Calculated properties

Task: estimate the r2SCAN result for Cu2ScO4 (111) (C2/c, No. 15) (terminated by a half layer of Cu over 2 O, from the bulk band edges).
Answer: electron affinity (EA) 5.05 eV

Task: estimate the HSE06 result for the point defect Va_B in Tm4O4(BO3)Cl (P2_1/c, No. 14) (remark: 4f levels left out).
Answer: charge-state transition level (1+/2+) referenced to the VBM 0.40 eV, charge-state transition level (1+/2+) under the CBM 6.14 eV, charge-state transition level (0/1+) referenced to the VBM 1.57 eV, charge-state transition level (0/1+) under the CBM 4.96 eV, charge-state transition level (1−/0) referenced to the VBM 2.08 eV and charge-state transition level (1−/0) under the CBM 4.46 eV

Task: estimate the DD-RSH-CAM result for interstitial H in CuAu-ordered CuInS2 (P-4m2) (remark: further charges may be stable).
Answer: charge-state transition level (1−/1+) referenced to the VBM 1.61 eV and charge-state transition level (1−/1+) under the CBM 0.07 eV

Task: estimate the r²SCAN+rVV10 with HSE06 band edges result for the point defect Va_Cd in ordered Cd0.5Zn0.5Se (P3m1, No. 156) (in the growth that favours it most) (remark: further charges may be stable).
Answer: defect formation energy ΔH_D,q (q = +2, E_F = E_V) 1.59 eV, defect formation energy ΔH_D,q (q = 0, E_F = E_V) 1.92 eV, defect formation energy ΔH_D,q (q = -1, E_F = E_V) 2.06 eV and defect formation energy ΔH_D,q (q = -2, E_F = E_V) 3.00 eV

Q: What does r²SCAN with HSE06 band edges give for the point defect N_O in ordered Sr0.5Ca0.5CO3 (Pmc2_1, No. 26) (site 4c at 0.21 0.49 0.04, in the growth that favours it most) (remark: further charges may be stable)?
A: The defect formation energy ΔH_D,q (q = 0, E_F = E_V) is 2.53 eV and the defect formation energy ΔH_D,q (q = -1, E_F = E_V) is 5.42 eV.

Q: What does r²SCAN with HSE06 band edges give for the point defect P_S in Ga3Al2P3S3 (Pmm2, No. 25) (site 2h at 0.5 0.34 0.73) (remark: further charges may be stable)?
A: The emission FWHM at room temperature for electron capture in charge state 0 is 0.36 eV.

Q: What does r2SCAN give for the (110) surface of PaN (Fm-3m) (ending in PaN over PaN)?
A: The γ_surf is 2.38 J m-2.

Q: What does HSE06 give for the Va_Hf–Ti_Hf pair in o-HfO2 (Pca2_1, No. 29) (remark: the host may rearrange around Ti_Hf–v_Hf(-1); Ti_Hf–v_Hf can rearrange into a lower defect)?
A: The charge-state transition level (2−/1−) referenced to the VBM is 1.84 eV and the charge-state transition level (2−/1−) under the CBM is 4.25 eV.